{"formula": "IrNiGe2", "sg": "Pmc21", "case": "neutral Ge vacancy (next to 2 Ge, 4 Ir and 2 Ni), 32-atom cell, from the pure elements", "xc": "DFT-r2SCAN", "energy of formation [eV]": 2.8}
{"formula": "GaAlBN₃", "sg": "Cc", "case": "neutral B on the Al site (B_Al), 36-atom cell, μ_i = μ_i(pure element)", "xc": "DFT-HSE06", "energy of formation [eV]": 1.6}
{"formula": "MgZnGe3O8", "sg": "Cm", "case": "neutral H interstitial, 26-atom cell, from the pure elements", "xc": "DFT-PBEsol", "energy of formation [eV]": 1.3}
{"formula": "Ca₂Ag", "sg": "I4/mcm", "case": "neutral Ag vacancy (V_Ag), Ag-rich environment, 24 atoms per supercell", "xc": "DFT-HSE06", "remark": "doubtful: it includes the strain energy of another functional's geometry", "energy of formation [eV]": 0.8}